{"formula": "SnGe3Se4S4", "sg": "P1", "xc": "TM", "remark": "doubtful: it includes the strain energy of another functional's geometry", "E_mix (ref. GeSeS and SnSeS, both Pc) [meV per atom]": 1.208}